Calculated properties

formula	system	method	remark	mean energy of the third-lowest majority-spin Ce f level in the conduction band (above the valence band edge) [eV]	bottom of the third-lowest majority-spin Ce f level in the conduction band (above the valence band edge) [eV]	top of the third-lowest majority-spin Ce f level in the conduction band (above the valence band edge) [eV]	filling of the third-lowest majority-spin Ce f level in the conduction band [%]	share on Ce of the third-lowest majority-spin Ce f level in the conduction band [%]
β-phase Ga₂O₃ (C2/m) doped on Ga sites to Ce/(Ce + Ga) = 1.67 at.% (6.3×10²⁰ Ce atoms/cm³)	periodically repeated neutral dopants, site with 6 O neighbors, r2SCAN lattice constants of the pristine host, no SOC	LAK on r2SCAN geometries	not checked against measurements; dopant states pin the Fermi level, so the carrier count is an estimate	5.74	5.64	5.84	0.0	87
InGaZnO4 (R3m) with Ce on 11.1% of the In sites (1.4×10²¹ cm⁻³)	crystal with Ga and Zn in separate layers, periodic array of neutral dopants, at the undoped r2SCAN lattice, no spin-orbit coupling	LAK on r2SCAN geometries	not checked against measurements; dopant states pin the Fermi level, so the carrier count is an estimate	4.90	4.88	4.94	0.0	97